Simulation summary

clean Cu(111), one impact of a neutral 50 eV Ar atom, incident at 75° from the normal, on a line that passes 1.76 Å from Cu at the top and 1.16 Å from Cu at the top, slab at 0 K, depths below the host's highest atom, negative above it by r²SCAN molecular dynamics (remark: one trajectory, not a mean) => projectile kinetic energy at 145.6 fs 48.21 eV
fluorinated (-111)-oriented surface of monoclinic-phase HfO2 with fluorine at 18.3 atoms per square nanometre, one impact of a neutral 50 eV Ar atom, incident along the normal, on a line that passes 1.88 Å from F 1.8 Å above the top and 1.18 Å from F 1.2 Å above the top, slab at 0 K, depths below the host's highest atom, negative above it by r²SCAN molecular dynamics (remark: one trajectory, not a mean) => projectile kinetic energy at 30.8 fs 11.75 eV, projectile kinetic energy at 151.4 fs 0.40 eV, projectile kinetic energy at 271.1 fs 2.30 eV, projectile kinetic energy at 325.1 fs 2.47 eV, projectile kinetic energy at 397.1 fs 2.45 eV
amorphous SiO2 with Si-CH3 at a density of 4.1 nm⁻², one impact of a neutral 25 eV Kr atom, incident along the normal, on a line that passes 0.98 Å from H 1.2 Å above the top and 1.54 Å from H 1.4 Å above the top, slab at 0 K, at the moment of the greatest force on the projectile by r²SCAN molecular dynamics (remark: the total energy wasn't well conserved; one trajectory, not a mean; a learned potential made the glass) => Ek(projectile) 15.80 eV
restructured amorphous Si3N4 with fluorine and NH, one impact of a neutral 25 eV Br atom, incident along the normal, aimed at a point 0.1 Å from the highest Si atom, on a line that passes 0.69 Å from F 0.6 Å above the top and 0.10 Å from Si 0.8 Å below the top, slab at 0 K, depths below the host's highest atom, negative above it by r²SCAN molecular dynamics (remark: one trajectory, not a mean; a learned potential made the glass) => projectile kinetic energy at 1.2 fs 25.08 eV, projectile kinetic energy at 9.3 fs 25.06 eV, projectile kinetic energy at 17.4 fs 24.60 eV, projectile kinetic energy at 25.5 fs 20.61 eV, projectile kinetic energy at 29.2 fs 17.16 eV, projectile kinetic energy at 35.3 fs 12.94 eV